Crystal  Space group  Functional  Remark  Excess enthalpy over a mechanical mixture of P63mc GaP and P63mc AlP [meV atom⁻¹]
Al2GaP3  Cmc21  revPBE+D3(BJ)  doubtful: it includes the strain energy of another functional's geometry  2.566
Al5GaP6  P31m, No. 157  DFT-PBE  -  1.511